Computed values

compound  space group  functional  result
NaPd₂Se₃  P3̄m1  r²SCAN+rVV10  volume 22 Å³/atom
CuHg₂GaSe₄  I4̄  r²SCAN+rVV10, harmonic  lowest optical phonon at Γ (negative if imaginary) by r2SCAN 26 cm⁻¹; highest phonon at Γ without the LO shift by r2SCAN 245 cm⁻¹; lowest phonon among the waves that double the cell (negative if imaginary) by r2SCAN 21 cm⁻¹; most imaginary phonon (negative, or 0 if there is none) by r2SCAN 0 cm⁻¹; top of the phonon spectrum by r2SCAN 255 cm⁻¹; mean phonon frequency by r2SCAN 129 cm⁻¹